Computed values

1. gas-phase dissociation [(GaI3)2]⁺ (rearranged) → GaI3⁺ + GaI3: ωB97M-V//ωB97X-D3(BJ) (remark: not checked against measurements) energy change on dissociation at 0 K 1.62 eV